Comparing methods with experiment: density

Pb5Cu2(CO3)(SO4)3(OH)6 (Pmn21): calculated: r²SCAN+U+rVV10 5.81 g/cm³; r²SCAN+rVV10 5.81 g/cm³; DFT (r2SCAN) 5.62 g/cm³ | expt.: 5.68 g/cm³ (caledonite, X-ray density from cell)
rutile VO2 (P42/mnm): calculated: hybrid DFT (HSE06) 4.75 g/cm³; DFT (LDA) 4.921 g/cm³; DFT (PBEsol) 4.763 g/cm³; r²SCAN+rVV10 4.75 g/cm³; DFT (PBE) 4.603 g/cm³; SCAN 4.71 g/cm³; DFT (r2SCAN) 4.72 g/cm³; r²SCAN+U 4.67 g/cm³ | expt.: 4.65 g/cm³ (C4 (rutile type))
δ-AuSn (P63/mmc): calculated: DFT (r2SCAN) 11.39 g/cm³; r²SCAN+rVV10 11.59 g/cm³; DFT (PBE) 10.98 g/cm³; DFT (LDA) 11.93 g/cm³; DFT (PBEsol) 11.63 g/cm³; rev-vdW-DF2 11.2 g/cm³ | expt.: 11.6 g/cm³ (NiAs type); 11.74 g/cm³ (δ, NiAs type); 11.833 g/cm³ (287.8 K, specific gravity of alloy at this composition)
CoV2O4 (Fd-3m): calculated: DFT (r2SCAN) 5.14 g/cm³ | expt.: 4950 kg/m³, or 4.95 g/cm³; 5.02 g/cm³ (spinel, X-ray density)
Cs2Ga6Ge3Te14 (P-3m1): calculated: r²SCAN+rVV10 5.26 g/cm³ | expt.: 5.309 g/cm³ (trigonal, calculated from lattice parameters)
tetragonal Ni12P5: calculated: DFT (r2SCAN) 7.79 g/cm³; DFT (PBE) 7.55 g/cm³ | expt.: 7.64 g/cm³ (X-ray)
PuAs (Fm-3m): calculated: DFT (PBEsol) 11.18 g/cm³; r²SCAN+rVV10 10.19 g/cm³; DFT (r2SCAN) 10 g/cm³ | expt.: 10.39 g/cm³ (fcc)
AgCd2GaS4 (Pmn21): calculated: DFT (PBEsol) 4.807 g/cm³; HSE06+D3 4.85 g/cm³; DFT (r2SCAN) 4.69 g/cm³; r²SCAN+rVV10 4.76 g/cm³; r²SCANh 4.7 g/cm³; DFT (PBE) 4.57 g/cm³; HSEsol 4.83 g/cm³; hybrid DFT (HSE06) 4.65 g/cm³ | expt.: 4.7557 g/cm³ (orthorhombic, X-ray density)
cubic Yb2O3: calculated: DFT (r2SCAN) 9.29 g/cm³ | expt.: 9170 kg/m³, or 9.17 g/cm³
Pb(SCN)2 (C2/c): calculated: r²SCAN+rVV10 4.18 g/cm³; DFT (r2SCAN) 4.04 g/cm³ | expt.: 3.82 g/cm³ (monoclinic)
isokite (CaMg(PO4)F): calculated: DFT (r2SCAN) 3.26 g/cm³ | expt.: 3.248 g/cm³ (isokite, from X-ray cell); 3.29 g/cm³ (isokite, measured specific gravity); 3.32 g/cm³ (isokite, natural mineral, about 1.6 wt% SrO); 3.27 g/cm³ (isokite)
BaAg2GeS4 (I-42m): calculated: HSE06+D3 5.1 g/cm³; r²SCAN+rVV10 4.95 g/cm³; r²SCANh 4.85 g/cm³; hybrid DFT (HSE06) 4.81 g/cm³; DFT (r2SCAN) 4.85 g/cm³; DFT (PBE) 4.74 g/cm³; DFT (PBEsol) 5.021 g/cm³ | expt.: 4.93 g/cm³ (tetragonal, calculated from X-ray cell); 4.898 g/cm³ (tetragonal, calculated from X-ray cell)